Computed values

crystal, symmetry, functional, result
TlAuO2, R-3m, DFT-r2SCAN, pressure coefficient of the highest zone-center phonon frequency 6.66 cm⁻¹ per GPa; mode Grüneisen parameter of the highest-frequency zone-center phonon 1.18; Raman pressure coefficient ∂ω/∂p (highest-frequency Raman line) 6.66 cm⁻¹ per GPa; min. mode Gruneisen parameter at Γ (wavenumbers over 50 cm⁻¹) 0.40; bulk modulus K under hydrostatic loading 100 GPa; highest Γ-point phonon frequency without LO–TO splitting 563 cm⁻¹
ordered Sr0.75Ca0.25O, Pm-3m, DFT-r2SCAN, pressure coefficient of the highest zone-center phonon frequency 2.97 cm⁻¹ per GPa; mode Grüneisen parameter of the highest-frequency zone-center phonon 0.84; min. mode Gruneisen parameter at Γ (wavenumbers over 50 cm⁻¹) -0.07; bulk modulus K under hydrostatic loading 98 GPa; highest Γ-point phonon frequency without LO–TO splitting 348 cm⁻¹
Bi3SbS6, P21/m, r2SCAN+rVV10, pressure coefficient of the highest zone-center phonon frequency -3.21 cm⁻¹ per GPa; mode Grüneisen parameter of the highest-frequency zone-center phonon -0.34; Raman pressure coefficient ∂ω/∂p (highest-frequency Raman line) -2.77 cm⁻¹ per GPa; min. mode Gruneisen parameter at Γ (wavenumbers over 50 cm⁻¹) -0.34; bulk modulus K under hydrostatic loading 32 GPa; highest Γ-point phonon frequency without LO–TO splitting 304 cm⁻¹
perovskite CaMoO3, -, r2SCAN+U, pressure coefficient of the highest zone-center phonon frequency 4.64 cm⁻¹ per GPa; mode Grüneisen parameter of the highest-frequency zone-center phonon 1.05; Raman pressure coefficient ∂ω/∂p (highest-frequency Raman line) 4.64 cm⁻¹ per GPa; min. mode Gruneisen parameter at Γ (wavenumbers over 50 cm⁻¹) 0.34; bulk modulus K under hydrostatic loading 177 GPa; highest Γ-point phonon frequency without LO–TO splitting 782 cm⁻¹